Simulation summary

[r2SCAN] Nb4Pb2C3 (space group P-3m1): heat of formation = -0.45 eV per atom
[r2SCAN] TiTa₆V₁₂WS₃₈ (space group P3): heat of formation = -1.13 eV per atom
[r2SCAN+rVV10] Cs₂InGaTeS₃ (space group C2/c): heat of formation = -1.16 eV per atom
[r2SCAN] CaHfN2 (space group R-3m): heat of formation = -1.84 eV per atom